According to HSE06, a (100)-oriented surface of Hf1 N2 Ti2 (Immm) (9.3 Å thin film) (remark: doubtful: it includes the strain energy of another functional's geometry) has a γ_surf of 3.0 J/m2.
At the r2SCAN level, a (11-20)-oriented surface of Ag1 Cl3 Mg1 (R-3) (6.5 Å thin film) shows a γ_surf of 0.3 J/m2.